{"compound": "Ag3Ca3As2P", "space_group": "P-62m, #189", "method": "PBE+D3(BJ)", "remark": "doubtful: it includes the strain energy of another functional's geometry", "E_f [eV per atom]": -0.83}
{"compound": "YTlBr4 (yttrium thallium bromide)", "space_group": "Cmmm, #65", "system": "(010) face, 5.2 Å thin film", "method": "DFT (PBEsol)", "IP [eV]": 6.46}
{"compound": "SnGeSeTe", "space_group": "R3m, #160", "system": "(11-20) face, 6.3 Å thin film", "method": "HSE06@PBE", "computed electronic band gap [eV]": 0.97}
{"compound": "Ta3NbO10", "space_group": "Pm", "system": "neutral O vacancy (site 8 of 10), 28-atom cell, from the pure elements", "method": "DFT (PBEsol)", "remark": "doubtful: it includes the strain energy of another functional's geometry", "energy of formation [eV]": 6.02}
{"compound": "CuPt-ordered In0.5Ga0.5Sb", "space_group": "R3m, #160", "system": "neutral point defect Ga_Sb (next to 1 Ga and 3 In), supercell size: 28 atoms, reference: pure elements", "method": "DFT (PBEsol)", "remark": "doubtful: it includes the strain energy of another functional's geometry", "energy of formation [eV]": 1.29}
{"compound": "BeZnO2 (beryllium zinc oxide)", "space_group": "P3m1, #156", "system": "(11-20) face, 4.5 Å thin film", "method": "rSCAN", "IP [eV]": 6.52}
{"compound": "antimony oxybromide (SbOBr)", "space_group": "P4/nmm, #129", "system": "atomically thin sheet, 1-layer slab", "method": "HSE06 hybrid DFT", "computed electronic band gap [eV]": 2.60}
{"compound": "intermetallic PtNiCu2", "space_group": "Cm, #8", "method": "EAM (force field)", "Voigt–Reuss–Hill shear modulus [GPa]": 60.14, "VRH Young's modulus [GPa]": 161.9, "Poisson's ratio (Voigt–Reuss–Hill average)": 0.346, "longitudinal wave speed cL in a polycrystal [km s⁻¹]": 4.350, "vt (polycrystal) [km s⁻¹]": 2.112, "Debye temperature ΘD from the average sound velocity [K]": 311.0}